DFT results

r²SCAN+rVV10 run on Hg₄S₅Sn (R-3m) finished: density of states N(E) averaged over approximately E_F ± 0.2 eV = 0.225 states/eV per atom
r2SCAN run on Au₃CuSn₃ (R-3) finished: density of states N(E) averaged over approximately E_F ± 0.4 eV = 0.327 states/eV per atom
vdW-DF-cx run on YSeO3F (P-1) finished: average electron effective mass = 2.05 m_0
r2SCAN run on Ge₆WZr₂ (C222) finished: ΔE_f = -0.30 eV atom⁻¹
BEEF-vdW run on Mg2HfZrRh2Ga2 (Fmm2) finished: calculated energy gap = 0.00 eV
EAM (force field) run on CoFePd₂ (Pmmm) finished: lowest optical phonon frequency at Γ (imaginary shown as negative) = 93.14 cm^-1
r2SCAN run on Ba₂IrO₆Sc (Fm-3m) finished: atomic volume = 13.6 Å³/atom
r2SCAN run on Zn3PbCd6S2Te8 (P1) finished: atomic volume = 31.8 Å³/atom